Computed values

NiV₃Zr₂ (R-3m, #166) | r2SCAN (remark: With all its spins parallel, the crystal lies 1.5 meV per spin above this order in r2SCAN, which is far less than in the model. So its spins don't follow the model, and none of these values can be relied on) | Curie–Weiss θ -68 K
CrPbCsCl₆ (P312, #149) | r2SCAN+U+rVV10 | Curie–Weiss θ -4.7 K